Calculated properties

formula	symmetry	theory	result
RbK2Cu2F7	I4/mmm, tetragonal	r2SCAN+U	nearest-neighbour bond length d(Cu–F) 1.89 Å; nearest-neighbour bond length d(K–F) 2.61 Å; nearest-neighbour bond length d(Rb–F) 2.87 Å
Cs2PdAt2Cl4	I4/mmm, tetragonal	r2SCAN+rVV10	average volume per atom 33.2 Å³ per atom
RbCeCdS3	Cmcm, orthorhombic	r2SCAN+rVV10	mean Rb Bader volume 28.7 Å3; mean Ce Bader volume 20.3 Å3; mean Cd Bader volume 19.1 Å3; mean S Bader volume 34.0 Å3
VFe14Si	Cmmm, orthorhombic	r²SCAN	ρλ product along the least favorable axis 15.0 ×10⁻¹⁶ Ω m²; spin polarization of the current 46 %
Cs5AgI4	I4/mmm, tetragonal	HSE06	calculated minimum vertical gap between the valence and conduction bands 2.10 eV; calculated Eg^SOC 2.09 eV; calculated direct band gap with SOC 2.09 eV
Zr2V4Si3C3	C2/c, monoclinic	r²SCAN	volume-normalised absorption cross-section of a small spherical particle in water over 400–700 nm 14 μm²/μm³; volume-normalised absorption cross-section of a small spherical particle in water over 700–1350 nm 5.0 μm²/μm³
CsKSnO3	Cmcm, orthorhombic	r²SCAN	energy separation between the two highest valence bands 0.01 eV
Sr3In2	C2/c, monoclinic	r²SCAN	CIELAB lightness 78; CIE a* 0.00; CIELAB yellow-blue coordinate b* 8; chroma in the CIE L*a*b* colour space 8
Nb5Se8	C2/m, monoclinic	r²SCAN	formation enthalpy -0.98 eV/atom
C7H24NNaO5S2	P-1, triclinic	r2SCAN+rVV10	2p-projected electron count per C site in the occupied bands 2.9; occupied C 2p band center relative to the valence band maximum -5.32 eV; 2p-projected electron count per O site in the occupied bands 5.0; occupied O 2p band center relative to the valence band maximum -4.83 eV; 2p-projected electron count per N site in the occupied bands 3.3; occupied N 2p band center relative to the valence band maximum -5.94 eV
AgB2PO6	C2/c, monoclinic	r2SCAN+rVV10	band gap pressure coefficient 97.1 meV/GPa; calculated ∂Eg/∂(ln V) -3.74 eV; calculated logarithmic volume derivative of the minimum direct bandgap -3.46 eV; bulk modulus (K) 38.5 GPa
Ag3TaTe2Se2	Cmm2, orthorhombic	r2SCAN+rVV10	5p-projected electron count per Te site in the occupied bands 4.5; occupied Te 5p band center relative to the valence band maximum -2.62 eV; 4p-projected electron count per Se site in the occupied bands 4.6; occupied Se 4p band center relative to the valence band maximum -3.23 eV
FrScO2	Pna21, orthorhombic	r2SCAN shifted to the HSE06 gap	zero-frequency electronic refractive index 1.83; optical permittivity ε_opt 3.36; refractive index at a wavelength of 589 nm 1.87; long-wavelength refractive-index anisotropy 0.012; birefringence value (Δn) at λ = 589 nm 0.013; Abbe's number 36
Ta2Pt	Fmmm, orthorhombic	r²SCAN	mean atoms-in-molecules (AIM) charge on Ta 0.59 e; mean atoms-in-molecules (AIM) charge on Pt -1.17 e
AuRhF5	C2/c, monoclinic	r²SCAN	average volume per atom 15.1 Å³ per atom
Zr2FePtSb2	I-42d	r²SCAN	band gap pressure coefficient 7.0 meV/GPa; calculated ∂Eg/∂(ln V) -1.02 eV; calculated logarithmic volume derivative of the minimum direct bandgap -1.84 eV; bulk modulus (K) 146 GPa